DFT results

TiTaCo2Ge2 [P4mm, No. 99] by DFT (PBEsol) → frequency of the lowest Γ-point optical mode (negative values denote imaginary frequencies) 115.8 cm⁻¹